Q: What does r2SCAN+rVV10//rev-vdW-DF2 give for CH3CHCH2 adsorbed on Si-terminated IrSi(011) (axes b < a < c) carrying 5.1 preadsorbed Cl per nm² (in-plane cell area 1.57 nm²) (remark: the same calculation in rev-vdW-DF2 missed its lab check on clean surfaces)?
A: The E_ads (negative if bound) is -0.71 eV and the change in E_ads with respect to the pristine surface (positive = less strongly bound) is 0.72 eV.

Task: estimate the transition-state theory with Eckart tunneling on ωB97M-V//ωB97X-D3(BJ) result for the gas-phase protolysis MoH2Cp2 + CH3CH2OH → MoH(CH3CH2O)Cp2 + H2 (remark: this method missed its lab check on rates).
Answer: log10 of the per-collision reaction probability at 100 °C in the high-pressure limit -36.6, log10 of the per-collision reaction probability at 200 °C in the high-pressure limit -30.1, log10 of the per-collision reaction probability at 300 °C in the high-pressure limit -25.8 and log10 of the per-collision reaction probability at 400 °C in the high-pressure limit -22.7

Task: estimate the r2SCAN+rVV10//rev-vdW-DF2 result for Al(CH3)2Cl(ads) → Al(CH3)2(ads) + Cl(ads) over Cl-precovered (7.5 per nm²) Al/Ni-terminated NiAl(110) (in-plane cell area 0.94 nm²) (remark: the same calculation in rev-vdW-DF2 missed its lab check on clean surfaces' barriers; the layer rearranges into a higher form than its reference, and a lower one may exist; an adsorbed state may be short-lived; no saddle was found on the path).
Answer: forward barrier on the proposed reaction coordinate, measured from the adsorbed reactant 0.91 eV

Task: estimate the r2SCAN+rVV10//rev-vdW-DF2 result for HCl* dissociation to Cl* + H* on Si-terminated Mo3Si(110) at a preadsorbed N density of 11.8 nm⁻² (in-plane cell area 1.35 nm²) (remark: the same calculation in rev-vdW-DF2 missed its lab check on clean surfaces' barriers; the surface itself rearranges; the layer rearranges into a lower form than its reference; an adsorbed state may be short-lived; the layer has a lower arrangement that the search missed; counts from the reactant's rearranged layer; the top may be too high, as its layer is in a higher form than the reactant's; may include a further rebuilding of the surface; the barrier may be far too high, as the top wasn't joined to the reactant; no saddle, as the path falls straight to the products).
Answer: forward barrier on the proposed reaction coordinate, measured from the adsorbed reactant 0.40 eV